r2SCANh predicts that ThSiO4 in I41/amd has a calculated band gap of 6.7 eV.

PBE+D3(BJ) gives a neutral vacancy on the sulfur sublattice (site 1 of 4) in TaWS$_{4}$ in Cm (vs. pure elements, 36 atoms/cell) a defect formation energy of 3.6 eV.

r²SCAN gives the (110) surface of Ta2NbIr in Fm-3m (4.5 Å film) a mean distance to the nearest neighbour of 2.645 Å, a distance between the film's outermost nuclei of 2.376 Å and a shortest distance between two atoms of 2.621 Å.

GGA-PBE gives germanium on the phosphorus site in GaAlPSb in I2$_{1}$2$_{1}$2$_{1}$ (12.5% Ge substitution) a lattice constant a of 5.843 Å, a lattice constant b of 5.842 Å, a lattice constant c of 11.90 Å, a mean distance from the doped site to its 4 nearest neighbours of 2.483 Å and a change in volume per atom of 0.793 %.

GGA-PBEsol gives KO$_{3}$Br(11$\bar{2}$0) in R3m (11.8 Å thick) a surface energy of 0.2 J/m2.

LDA gives a neutral nitrogen interstitial in ScGaAl$_{2}$N$_{4}$ in Pm (32-atom simulation cell) a net spin moment of the cell of 1 μB and a largest spin moment on one atom of 0.408 μB.

GGA-PBE predicts that SnPbSTe(11$\bar{2}$0) in R3m (4.4 Å thick) has an ionization energy of 4.7 eV.

GGA-PBEsol predicts that NiH(110) in Fm$\bar{3}$m (11.7 Å thick) has a calculated band gap of 0.0 eV.